DFT results

When an ordered monolayer of the carboxylic acid C5H10O2 (R-COOH → RCOO* + H*, R = butyl, H* on a surface anion) on adsorbate-free MgO(100) (3.79 molecules/nm², 1 per cell) is calculated with rev-vdW-DF2 (remark: this kind of calculation missed its lab check; such changes were mostly too negative), the change in work function on coating (the step in the vacuum level, with no band bending) is 0.88 eV.

When NbAl3 (space group I4/mmm) (D022 structure, under a constant hydrostatic pressure of 4 GPa, in tension along [001], other stresses relaxed, stress and strain counted from the hydrostatic state) is calculated with RPBE (remark: not checked against measurements; in r2SCAN an instability sets in before the peak), the ideal tensile strength (first peak of the true stress) is 32.6 GPa and the engineering tensile strain at the peak stress is 25 %.

We ran RPBE on r²SCAN geometries on vacancy-assisted titanium migration in orthorhombic rhodium silicide (RhSi) (space group Pnma) (Rh sublattice, paired with V_Rh, lattice parameters b < a < c, rich limits at the elemental references or the onset of spontaneous vacancy formation, other compounds not considered) (remark: the same calculation in r2SCAN missed its lab check; an upper bound; diffusion in real samples may be far faster) and found that its activation energy of diffusion with equilibrium vacancies (Rh-rich) is 5.18 eV and its activation energy of diffusion with equilibrium vacancies (Si-rich) is 3.60 eV.

We ran r²SCAN+rVV10 on layered hexagonal phase of AlN with hafnium on 6.25% of the cation sites and a compensating cation-vacancy concentration of 2.08% of those sites, constrained to stay flat (film constrained in plane to the (0001) net of the wurtzite phase, equibiaxial strain -3%, alloy modeled by one Al44Hf3N48 SQS) (remark: not checked against measurements) and found that its energy relative to the wurtzite film is 580.8 meV per formula unit.